| Formula | Space group | System | Method | Formation energy with Fermi level in mid gap [eV] |
|---|---|---|---|---|
| orthorhombic AlZn2O2N | Cmc21 | Al_Zn, in equilibrium with the phases into which the crystal would decompose | r2SCAN with HSE06 band edges | -0.33 |